Computed values

We ran r²SCAN on LaPtAl in P-62m, no. 189 and found that its formation energy is -1.11 eV/atom.
When Ca3La2Os in P4/mmm, no. 123 is calculated with r²SCAN, the calculated band gap is 0.00 eV.